Computed values

tetragonal EuNi₂Ge₂ (space group I4/mmm) by r²SCAN -> B_0 95 GPa
chalcopyrite AgFeSe₂ by r2SCAN linear response, mean field -> linear-response MFA antiferromagnetic transition temperature T_N 1165 K
LiCaC2N (space group P1) by r²SCAN -> calculated direct gap E_g^dir 3.06 eV
orthorhombic HoAu₃ (space group Pmmn) by r²SCAN -> formation energy per atom -0.76 eV per atom
Gd2GeWO8 (space group I-4) by r²SCAN -> total magnetic moment per atom 0.00 Bohr magnetons per atom
orthorhombic ThTi₂N₄ (space group Pnma) by r²SCAN -> ρ_calc 7.72 g/cm^3, E_hull (compound itself excluded from the hull) 90 meV atom⁻¹, cohesive energy 6.59 eV per atom
trigonal KTlF₄ (space group P3₁21) by HSE06 -> formation energy per atom -2.23 eV per atom
trigonal Th₂N₂S (space group P3̄m1) by r²SCAN -> calculated E_gap 1.74 eV